First-principles data

## glassy InGaZnO₄, Ga atom (with a share of the trapped electrons; neighbours O at 1.84, 1.88 and 1.89 Å; nearest metal In at 2.63 Å; 2.2 Å from the defect) at an O vacancy holding one H (charge -1; as H on metal; the missing O was bonded to 1 In and 3 Ga; nearest metals Ga at 2.0 Å, Ga at 2.2 Å, Ga at 2.5 Å, In at 2.5 Å and In at 2.9 Å)
HSE06 on r²SCAN geometries results
remark: such values missed their lab check; a learned potential made the glass; metals trap two of the electrons, and in HSE06 such forms are almost never as stable as charge +1
quadrupole interaction constant C_Q of the ⁷¹Ga nucleus: -14.5 MHz
η (EFG): 0.35